DFT results

A Pb_Ga center in GaZnSc2 (P4/mmm) (sublattice concentration 1/8) was studied in HSE (remark: doubtful: it includes the strain energy of another functional's geometry), where its substitution energy equals 0.73 eV.
Nb substituting for Ti in TiMo3Si2C6 (P3m1) (1 in 4) was studied in PET-OMat-S (machine-learned potential), where its substitution energy equals 0.83 eV.
A S_N center in GaFe7N2 (Fm-3m) (sublattice concentration 1/8) was studied in MACE-MPA-0 (machine-learned potential), where its substitution energy equals 1.56 eV.
Within r²SCAN, an Au_P center (site 4 of 4) in beta-ZnP2 (sublattice concentration 1/16) is found to have a substitution energy of 1.67 eV.
Within PET-MAD-S 1.6 (machine-learned potential), an Au_Pt center in PdPtGe4 (R-3m) (sublattice concentration 1/4) is found to have a substitution energy of 1.47 eV.
Te substituting for P in AgIn3P2Se2 (P-4m2) (1 in 8) was studied in GGA-PBEsol, where its substitution energy equals 0.64 eV.
A Be_Si center in γ-Mg2SiO4 (sublattice concentration 1/4) was studied in HSE (remark: doubtful: it includes the strain energy of another functional's geometry), where its substitution energy equals 8.21 eV.
A Tl_Sn center in SnNa2Br4 (Cmmm) (sublattice concentration 1/4) was studied in GGA-PBEsol, where its substitution energy equals 0.78 eV.
Within mBEEF, a Sc_Zr center in AlPd9Zr2 (P4/mmm) (sublattice concentration 1/4) (remark: doubtful: it includes the strain energy of another functional's geometry) is found to have a substitution energy of 0.03 eV.
A Zr_Ta center (next to 12 Co and 4 Ta) in Co8Ta3Ti (P-4m2) (sublattice concentration 1/6) was studied in r2SCAN+rVV10, where its substitution energy equals -0.09 eV.
Within r2SCAN+SOC, a S_P center (site 1 of 2) in In2NP (P3m1) (sublattice concentration 1/8) (remark: doubtful: it includes the strain energy of another functional's geometry) is found to have a substitution energy of -1.03 eV.
A Cu_Hg center in GaHg2AgTe4 (I-42m) (sublattice concentration 1/8) was studied in HSE (remark: doubtful: it includes the strain energy of another functional's geometry), where its substitution energy equals 0.66 eV.
A Re_Ta center in wolframite TaInO4 (P2/c) (sublattice concentration 1/4) was studied in GGA-PBEsol, where its substitution energy equals 5.72 eV.
Within MACE-MPA-0 (machine-learned potential), a Br_N center in MoN (P3m1) (sublattice concentration 1/18) is found to have a substitution energy of 5.73 eV.
Ge substituting for Al in Ag7Al (P4/mmm) (1 in 4) was studied in PET-OMat-S (machine-learned potential), where its substitution energy equals 0.67 eV.
Within SevenNet-l3i5 (machine-learned potential), Ge substituting for Pt in PtTe2 (P-3m1) (1 in 9) is found to have a substitution energy of 1.28 eV.